Calculated properties

According to MACE-MPA-0 (machine-learned potential), GeNbS8SiY (space group No. 119) (-3% biaxial strain in the (001) plane) has an energy relative to the unstrained cell of 11.14 meV/atom and a mean in-plane stress, positive in tension of -2.811 GPa.
At the DFT (PBE) level, Ge4TiV (space group No. 22) (+1.6% uniaxial strain along [100]) shows a lattice constant a of 5.064 Å, a lattice constant b of 8.547 Å, a lattice constant c of 8.683 Å, a density of 6.882 g/cm³, a mean distance to the nearest neighbour of 2.605 Å and a shortest distance from Ti to its first shell of neighbours of 2.603 Å.